Calculated properties

Q: What does HSE06 give for Y4Lu2WO12 [P-1] (remark: doubtful: it includes the strain energy of another functional's geometry)?
A: The Y6WO12–Lu6WO12 mixing energy (R-3 endmembers as reference) is -0.024 meV atom⁻¹.